compound & space group & case & theory & remark & result \\
\hline
Hf-Fe-Ni compound Hf$_3$Fe$_2$Ni & P4/mmm & neutral Hf-site vacancy (next to 8 Fe), calculated in a cell of 24 atoms & LAK & - & density of states within about 0.4 eV of the Fermi energy 0.553 states/eV per atom \\
As1 Au2 Bi1 Cs4 & Amm2 & neutral Li interstitial, pure-element reservoirs, 32-atom supercell & TM & doubtful: it includes the strain energy of another functional's geometry & energy of formation 0.83 eV \\
LaFAt2 & R3m & Te substituting for At (site 1 of 2), 1 in 14 & r2SCAN+D3(BJ) & - & net spin magnetisation per cell 1 μB; largest on-site spin moment 0.517 μB \\
cesium gold germanide Cs$_3$AuGe$_4$ & Pmmn & (100) facet, 10.7 Å thin film & PBEsol & - & E$_{vac}$ − E$_{CBM}$ 2.35 eV \\
MoVS4 & - & sheet & HISS & - & electron work function 6.22 eV \\
C1 La6 O5 & C2/m & (010) facet, 10.9 Å thin film & PBEsol & - & density of states within about 0.2 eV of the Fermi energy 0.614 states/eV per atom \\
AuAg2In & I-4m2 & Hg substituting for In, 1 in 8 & r2SCAN+D3(BJ) & doubtful: it includes the strain energy of another functional's geometry & ΔE$_{sub}$ 0.36 eV \\
S3 Se1 Ta1 W1 & - & neutral S-site vacancy (site 2 of 3) in a sheet, pure-element reservoirs, 36-atom supercell & r2SCAN & - & energy of formation 3.06 eV \\
Bi2 Cl1 S4 Sc1 & C2/m & (010) facet, 7.8 Å thin film & HISS & - & calculated direct gap E$_g$,dir 2.988 eV \\
Y2HfN3 & I4/mmm & neutral N vacancy (next to 4 Hf and 2 Y), 30-atom cell, from the pure elements & r2SCAN & - & energy of formation 3.91 eV \\
Ta4Co3 & P6/mmm & neutral B interstitial, 28-atom cell & LDA & - & density of states within about 0.4 eV of the Fermi energy 0.939 states/eV per atom \\
scandium nitride Sc$_2$N & P6$_3$mc & - & PBEsol & - & formation energy -1.38 eV per atom \\